Compound, Symmetry, System, Functional, Remark, Result
BaZn2Sn2, "P4/nmm, #129", -, PBEsol+SOC, -, superconducting gap Δ 0.035 meV; London penetration length 52 nm; ξ 3500 nm; phonon-enhanced Sommerfeld coefficient 4.7 mJ/(K² mol of formula units); D(E_F) including both spins 0.28 per eV per atom; plasma frequency ω_p 4.5 eV
NiV2Te2O10, "P-1, #2", calculated at 600 K, r2SCAN+U, -, cubic anharmonic force as a percentage of the harmonic force at classical thermal displacements 20; four-phonon share of heat-carrying phonon scattering in per cent 11; 100 × κ_C/(κ_P + κ_C) 24
RbEuSiS4, P212121, at 600 K, r2SCAN+rVV10, -, κ_L along a 0.51 W m-1 K-1; lattice contribution to the b-axis thermal conductivity 0.58 W m-1 K-1; lattice thermal conductivity κ_l in the c direction 0.27 W m-1 K-1
Ba3Sc4O9, "R-3m, #166", free holes, HSE06+SOC, -, peak τ-scaled power factor σS²/τ at 300 K under the constraint abs(S) ≥ 100 μV K⁻¹ 4.8 ×10¹⁰ W/(m K² s)
Y2IrO6, "P4_2/mnm, #136", -, r2SCAN meta-GGA, -, E_coh (SOC) 5.95 eV/atom
perovskite TbRhO3, -, -, r2SCAN meta-GGA, -, high-frequency dielectric constant ε_∞ 8.45; phonon contribution to the static permittivity 8.55; optical index n 2.91; birefringence δ 0.208; electronic zero-frequency reflectivity R(0) 0.238; electronic polarizability 9.76 Å³ per formula unit
ordered Hg0.2Cd0.8Se, "R3m, #160", -, r2SCAN+rVV10 and r2SCAN, signs depend on the cell's orientation, piezoelectric coefficient d15 -6.2 pC/N; piezoelectric coefficient d22 -5.2 pC/N; piezoelectric coefficient d31 -3.2 pC/N; piezoelectric coefficient d33 6.5 pC/N
Ca5Sn2P6, "Pbam, #55", calculated at 600 K, r2SCAN meta-GGA, -, phonon frequency at 50% of cumulative κ_lat (grain size 100 nm) 58 cm-1; phonon frequency at 90% of cumulative κ_lat (grain size 100 nm) 154 cm-1
K3BAs2, "C2/c, #15", calculated at 300 K, r2SCAN+rVV10, -, phonon frequency at 50% of cumulative κ_lat (grain size 100 nm) 34 cm-1; phonon frequency at 90% of cumulative κ_lat (grain size 100 nm) 87 cm-1
Ga2GeSe, "I-42d, #122", -, r2SCAN meta-GGA, -, linear thermal expansion coefficient α_a at 300 K 8.9 10⁻⁶/K; axial thermal expansivity (1/b)(db/dT) at 300 K 8.9 10⁻⁶/K; c-axis CTE at 300 K 8.9 10⁻⁶/K
TlPt2S3, "P-3m1, #164", -, r2SCAN meta-GGA, -, E_form -0.5 eV/atom
Cu2Nb8O21, C2/m, -, r2SCAN meta-GGA, -, average linear coefficient of thermal expansion (CTE) at 1000 K 6.7 10⁻⁶/K; average linear coefficient of thermal expansion (CTE) at 1300 K 6.8 10⁻⁶/K